When LaCl2Br (#166) is calculated with r²SCAN+D3(BJ), the volume is 27.8 Å³/atom.
When NiLa2P2 (#139) is calculated with r2SCAN, the volume is 24.9 Å³/atom.
We ran HSE06 on Al2PdRu (#123) and found that its calculated electronic band gap is 0.00 eV.
When MoCrTi (#74) is calculated with PET-OMat-S (machine-learned potential) (remark: without LO-TO splitting), the maximum zone-center phonon frequency (no LO-TO splitting) is 383 cm⁻¹.
We ran N12 on ordered Mg0.5Hg0.5S (#160) (remark: doubtful) and found that its static dielectric constant κ is 11.7.
We ran r2SCAN on ZnHg2Mg3Se6 (#156) (remark: without LO-TO splitting) and found that its maximum zone-center phonon frequency (no LO-TO splitting) is 323 cm⁻¹.
We ran PET-OMAD-S (machine-learned potential) on AuPdTi (#107) and found that its bulk modulus K is 171 GPa.
When TiCdLiNaO4 (#82) (+1.5% biaxial strain parallel to (001)) is calculated with r2SCAN, the out-of-plane strain ε_⊥ for the (001) orientation is -2.949 %.